Computed values

Co on Zn's site at the I2 stacking fault on (0001) in ZnO (space group P63mc) (charge 0) was studied in r2SCAN, where its magnetic moment of Co (on the site nearest the fault plane) equals 2.60 μB and its magnetic moment of Co (far from the fault) equals 2.61 μB.